DFT results

SnGaTi4 [P-6m2, No. 187] was studied in AM05, where its density of electronic states g(E) within roughly 0.2 eV on either side of the Fermi level equals 1.051 states/eV per atom.

ScSb [Pm-3m] was studied in mBEEF, where its theoretical band gap equals 0.0 eV.

Within HSE06, ordered Ag2Cd0.5Hg0.5SnS2Se2 [P1, No. 1] (at 1 GPa) is found to have a theoretical band gap of 0.9 eV.

V3W5 [Cmmm, No. 65] was studied in LAK (remark: doubtful), where its density of electronic states g(E) within roughly 0.2 eV on either side of the Fermi level equals 0.664 states/eV per atom.

WZnCa2O6 [R3, No. 146] was studied in HSE06, where its theoretical band gap equals 4.9 eV.

Ir5RuMoTi [Pmm2, No. 25] was studied in HSE06, where its density of electronic states g(E) within roughly 0.2 eV on either side of the Fermi level equals 0.308 states/eV per atom.

Al3NiSc2 [R-3m, No. 166] was studied in HSE06, where its density of electronic states g(E) within roughly 0.2 eV on either side of the Fermi level equals 0.552 states/eV per atom.

Within HSE06, LiSb3O4Br2 [Amm2, No. 38] (+2% biaxial strain in the (100) plane) is found to have a theoretical minimum direct band gap of 3.342 eV, a hole eff. mass (directional harmonic avg.) of 0.977 mₑ, an E_strain of 4.899 meV/atom and an average in-plane stress (tensile positive) of 2.100 GPa.

Within PBEsol, Ga2CuRh2MnTi2 [P-4m2, No. 115] is found to have a stiffness matrix element C33 of 266.3 GPa, a stiffness matrix element C44 of 110.0 GPa, an isotropic Poisson ratio (VRH) of 0.312, a longitudinal acoustic velocity (polycrystalline average) of 5.987 km s⁻¹, a polycrystalline transverse sound velocity of 3.129 km s⁻¹ and a Debye temperature from elastic constants of 440.4 K.

TiCa2S2Se2 [I4/mmm, No. 139] (on the lattice of Ca2HfS2Se2) was studied in r2SCAN+rVV10, where its density of electronic states g(E) within roughly 0.2 eV on either side of the Fermi level equals 0.154 states/eV per atom.

Within r2SCAN+D3(BJ), C4H4O2 [P21, No. 4] (+1% biaxial strain in the (001) plane) is found to have an E_strain of 0.094 meV/atom and an average in-plane stress (tensile positive) of 0.148 GPa.

Cu4GeSb3 [Pm-3m, No. 221] was studied in PET-OMAD-S (machine-learned potential), where its mean atomic volume equals 18 Å^3/atom.

Within TPSS, TiRuBi2O6 [C2/m, No. 12] is found to have a density of electronic states g(E) within roughly 0.2 eV on either side of the Fermi level of 0.359 states/eV per atom.

Within MS-PBEl, CoRu3NbTa3 [Amm2, No. 38] (+4.5% shear strain between [100] and [001]) (remark: doubtful: the average over energy may be far from the value at the Fermi level itself, and can even change the other way) is found to have a density of electronic states g(E) within roughly 0.2 eV on either side of the Fermi level of 0.832 states/eV per atom.

Within PBEsol, MoZr2Ge2 [P4/mbm, No. 127] (+3% biaxial strain in the (100) plane, other dimensions held) (remark: doubtful: the k-mesh, or the interpolation on it, may be too coarse) is found to have a density of electronic states g(E) within roughly 0.2 eV on either side of the Fermi level of 0.333 states/eV per atom.

Within PBEsol+DMFT, VTi3S3Se5 [P3m1, No. 156] (on the lattice of Mo3VS3Se5) is found to have a theoretical band gap of 0.0 eV.